DFT results

r2SCAN+rVV10 run on Ba₂Ni₃Sb₄ (Ibam, no. 72) finished: formation energy per atom = -0.64 eV per atom